Calculations on F at the Σ9 (114)[1-10] symmetric tilt grain boundary in fcc Cu (substituting for Cu, 3.69 solute atoms per nm²) with LAK + Landauer transport (remark: the same calculation in r2SCAN missed its lab check on pure metals' clean boundaries; a lower structure may exist; the solute changed the boundary's structure; may not be converged) yield a change in specific resistance relative to the clean grain boundary of 0.286 fΩ m², a resistance-area product of 0.408 fΩ m², an electron reflection coefficient R (mean) of 31.5 % and a specific Landauer conductance (per unit area) of 0.7736 ×10¹⁵ S/m².
Calculations on Ti in fcc Ir (at the Σ5 (001) twist GB) (sitting substitutionally on Ir positions, solute excess counted as 2.71 solute atoms per nm²) with PBEsol+SOC + Landauer transport (remark: the same calculation in r2SCAN missed its lab check on pure metals' clean boundaries; may not be converged) yield a change in specific resistance relative to the clean grain boundary of 0.151 fΩ m², a resistance-area product of 0.763 fΩ m², an electron reflection coefficient R (mean) of 59.5 % and a specific Landauer conductance (per unit area) of 0.7796 ×10¹⁵ S/m².
With LAK + Landauer transport, we obtain for O impurity at the fcc Rh Σ9 (114)[11̄0] symmetric tilt GB (interstitial solute, areal density 0.82 nm⁻²) (remark: the same calculation in r2SCAN missed its lab check on pure metals' clean boundaries; may not be converged) a change in specific resistance relative to the clean grain boundary of 0.058 fΩ m², a resistance-area product of 0.457 fΩ m², an electron reflection coefficient R (mean) of 52.3 % and a specific Landauer conductance (per unit area) of 1.142 ×10¹⁵ S/m².
Calculations on C solute at the bcc W Σ3 (110) twist boundary (interstitial solute, areal density 1.17 nm⁻²) with PBEsol + Landauer transport (remark: the same calculation in r2SCAN missed its lab check on pure metals' clean boundaries; the functionals differ widely on the added resistance; may not be converged) yield a change in specific resistance relative to the clean grain boundary of -0.080 fΩ m², a resistance-area product of 1.27 fΩ m², an electron reflection coefficient R (mean) of 52.9 % and a specific Landauer conductance (per unit area) of 0.4170 ×10¹⁵ S/m².
Calculations on W-for-Si substitution at the (113) twin boundary of C54-TiSi₂ (2.79 solute atoms per nm², axes named a < b < c) with r2SCAN + Landauer transport (remark: this method missed its lab check on pure metals' clean boundaries; may not be converged) yield a change in specific resistance relative to the clean grain boundary of 0.070 fΩ m², a resistance-area product of 1.74 fΩ m², an electron reflection coefficient R (mean) of 51.1 % and a specific Landauer conductance (per unit area) of 0.2936 ×10¹⁵ S/m².
Calculations on Zn_Cu substitutional defect at the θ-CuAl₂ (211) twin interface (GB solute coverage = 2.71 atoms nm⁻²) with r2SCAN + Landauer transport (remark: this method missed its lab check on pure metals' clean boundaries; may include another fault beside the boundary; may not be converged) yield a change in specific resistance relative to the clean grain boundary of 0.018 fΩ m², a resistance-area product of 0.932 fΩ m², an electron reflection coefficient R (mean) of 47.0 % and a specific Landauer conductance (per unit area) of 0.5041 ×10¹⁵ S/m².